Simulation summary

| formula | system | method | remark | result |
|---|---|---|---|---|
| C-doped monoclinic HfO2 (P21/c) with C on 1.56% of anion sites and charge-compensating vacancies on 1.56% of O sites | relaxed lattice, Hf32CO62 simulation cell | DFT (LDA) | not checked against measurements | energy difference from the polar Pca2_1 phase, E − E(Pca2_1) -61.2 meV per formula unit |
| zinc(II) selenide (ZnSe) | Ge_Zn, charge +2, atom: Se with 1 Ge at 2.41 Å and 3 Zn at 2.57 Å, 2.4 Å from the defect | DFT-r2SCAN | - | ground-state Bader charge of Se -0.68 e; change in Se Bader charge relative to the perfect crystal 0.13 e |
| SiH3Br* → SiH3* + Br* on ScSi(010) | - | non-spin-polarized r2SCAN+rVV10//rev-vdW-DF2 in VASP | the same calculation in rev-vdW-DF2 missed its lab check; these minima needn't be the lowest | forward activation energy from the local minimum immediately preceding the transition state 0.016 eV; reverse barrier from the local minimum just after the transition state 0.544 eV |
| amorphous Al3O3N | one Kr atom, at one cell's bottleneck, in a ring of 5 Al, 2 N and 3 O atoms, centred 1.84 Å from the nearest atom of the undisturbed glass, closest contact Kr to N 2.47 Å | r2SCAN on r2SCAN+rVV10 geometries | not checked against measurements; a learned potential made the glass; bonds of the glass change; a lower path may be missing | permeation barrier (highest point on the lowest-barrier path through the glass, relative to the free gas) 7.27 eV; activation energy for diffusion, from the most stable site to the top of the easiest path through the glass 3.58 eV |